Computed values

Formula; Space group; System; Functional; Remark; Result
HgMnO₃; R3̄; neutral mercury-on-manganese antisite, pure-element reservoirs, 40-atom supercell; DFT (PBEsol); doubtful; defect formation energy 6.05 eV
Sr₂Pd₄Zn₃Al; P4̄m2; substitutional indium impurity at the aluminum site, 1/4 substitution; hybrid DFT (HSE06); -; electronic density of states near the Fermi level (within about 0.4 eV) 0.344 states/eV per atom
Ta₅W₄Mo; P4/mmm; (101) face, thickness t = 12.6 Å; rev-vdW-DF2; -; work function Φ 4.22 eV
Sc₅SbP₃Se; Cm; -; MS0; -; electronic density of states near the Fermi level (within about 0.4 eV) 0.217 states/eV per atom
Ba3SrTa2O9; P-3m1; Rb substituting for Ba (12-fold site), 11.1% Rb; TASK; -; "net μ_spin per cell 0.994 Bohr magnetons; max. atomic spin moment m_s 0.113 Bohr magnetons"
Mg₄La₅Ag; P4/mmm; substitutional copper impurity at the silver site, 1/4 substitution; DFT (PBEsol); -; ΔE_sub 0.41 eV
NbCoP; Pnma; (010) surface, 7.1 Å film; r²SCAN+rVV10; -; EA 4.45 eV
Mg₂Cu₂HfSiO₈; C2/m; -; SOGGA; -; total magnetic moment per atom 0.14 μB per atom
Sr₄SnP; P4/mmm; (101) face, thickness t = 4.4 Å; r²SCAN+D3(BJ)-ATM+SOC; doubtful: it includes the strain energy of another functional's geometry; surface formation energy 0.50 J/m2
MgCdZn₂O₄; P4̄2m; neutral cadmium-on-zinc antisite, pure-element reservoirs, 32-atom supercell; DFT (r2SCAN); -; defect formation energy 0.97 eV
Y2Pt5Cu5; Pmmm; neutral Pt-on-Cu antisite (next to 3 Cu and 5 Pt), 24-atom cell, from the pure elements; SevenNet-0 (machine-learned potential); -; defect formation energy -0.34 eV
NbRh; Pmma; (001) face, thickness t = 9.6 Å; hybrid DFT (HSE06); -; electronic density of states near the Fermi level (within about 0.2 eV) 0.815 states/eV per atom
HfTaS₂Se₂; P3m1; substitutional tellurium impurity at the sulfur site (next to 3 Hf), 1/8 substitution; rev-vdW-DF2; doubtful: it includes the strain energy of another functional's geometry; ΔE_sub 1.77 eV
Pt₃Cu₄; C2/m; -; PET-OMAD-S (machine-learned potential); -; lowest zone-center optical phonon frequency (negative if imaginary) 74.66 cm⁻¹
La₂H₂Cl₃I; P3m1; neutral chlorine self-interstitial, pure-element reservoirs, 32-atom supercell; PBEsol+D3(BJ); doubtful: it includes the strain energy of another functional's geometry; defect formation energy 0.72 eV
MgY₂Ni₉; C2/m; -; hybrid DFT (HSE06); -; "electronic density of states near the Fermi level (within about 0.4 eV) 0.289 states/eV per atom; DOS spin polarization near E_F 16.41 %; max. atomic spin moment m_s 0.713 Bohr magnetons"
Ca₆FeN₅; P6₃/mcm; neutral nitrogen self-interstitial, pure-element reservoirs, 24-atom supercell; mBEEF; doubtful: it includes the strain energy of another functional's geometry; defect formation energy 0.14 eV
TiMo3; Fm-3m; Sc substituting for Ti, 1 in 8; AM05; -; electronic density of states near the Fermi level (within about 0.4 eV) 0.850 states/eV per atom
YNiCuZn; R3m; neutral nickel-on-yttrium antisite, 32-atom supercell; hybrid DFT (HSE06); -; electronic density of states near the Fermi level (within about 0.4 eV) 0.432 states/eV per atom
TiRu₅Si₄; P4/mmm; (101) face, thickness t = 11.5 Å; DFT (LDA); -; electronic density of states near the Fermi level (within about 0.2 eV) 0.427 states/eV per atom
CoPt5; P-62m; -; MS-B86bl; -; total magnetic moment per atom 0.70 μB per atom
IrPtSi; F-43m; Bi substituting for Si, 1 in 8; DFT (r2SCAN); -; ΔE_sub 4.56 eV
BaPd₂S₄; P2₁/m; substitutional selenium impurity at the sulfur site (next to 1 S), 1/32 substitution; GW (G0W0 from r²SCAN); -; "computed maximum bandgap in the neighbourhood of the Fermi energy 1.742 eV; computed energy separation between the highest filled and lowest empty states 1.742 eV"
Sr₄Ag; Fdd2; -; DFT (LDA); doubtful: it includes the strain energy of another functional's geometry; enthalpy of formation -0.07 eV atom⁻¹